## stack of orthorhombic Hf0.5Zr0.5O2 between W(001) electrodes with 6.0 more O per nm²
LAK results
remark: one small model of the interface
Bader electrons gained by the electrode per unit interface area: -7.61 per nm²

## MIM capacitor stack with an amorphous HfO2 dielectric and Ti3AlC(001) electrodes
GGA-PBEsol results
remark: one small model of the interface
Bader electrons gained by the electrode per unit interface area: -3.38 per nm²

## stack of orthorhombic Hf0.5Zr0.5O2 between TiN(111) electrodes
r2SCAN meta-GGA results
remark: one small model of the interface
Bader electrons gained by the electrode per unit interface area: -5.95 per nm²

## stack of monoclinic HfO2(010) between TiN(001) electrodes
GGA-PBEsol results
remark: one small model of the interface
Bader electrons gained by the electrode per unit interface area: -0.98 per nm²